Simulation summary

ZnSc2HfO6 in P-6m2 | DFT-HSE06 (remark: doubtful: it includes the strain energy of another functional's geometry) | E_form -3.05 eV per atom